Simulation summary

Formula, Symmetry, System, Functional, Remark, Result
La8Cu7MnO24, "Pm-3m, cubic", -, r2SCAN+U, -, ρ_calc 7.26 g/cc; E_hull (compound itself excluded from the hull) 42 meV atom⁻¹; DOS at the Fermi level 0.04 per eV per atom
Cu5Au4Al(121), "P4/m, tetragonal", slab: large, r²SCAN, -, r²SCAN adsorption energy of F -1.28 eV
ordered Mg0.25Zn0.75Te(103), "I-42m, tetragonal", -, r2SCAN+rVV10, -, specific surface energy 0.56 J/m²
chalcopyrite LiGaTe2, I-42d, -, r²SCAN, -, ρ_calc 4.59 g/cc; E_hull (compound itself excluded from the hull) -30 meV atom⁻¹; atomization energy per atom 2.98 eV atom⁻¹
Ag2ZnGeTe4, "I-4, tetragonal", -, "the study of doping limits (r2SCAN, against HSE06's band edges)", -, CBM energy minus n-type Fermi-level pinning energy 0.21 eV; p-type doping limit relative to the valence band maximum -0.13 eV; lower of the n-type and p-type doping limits -0.13 eV
Al5O6(BO3), Cmc21, (010) surface, band alignment in G0W0 (on r2SCAN's bands), a learned potential puts a cut that couldn't be used 0.18 J/m² lower, IP (G0W0) 10.86 eV; G0W0 electron affinity of the most stable surface 2.51 eV
La4Mg3Sn, "R-3m, rhombohedral", -, r2SCAN+rVV10, -, shear modulus of elasticity 21 GPa; Young's modulus E 52 GPa
MgZnGa, C2/m, (31-2) surface, r²SCAN, -, specific surface energy 0.78 J/m²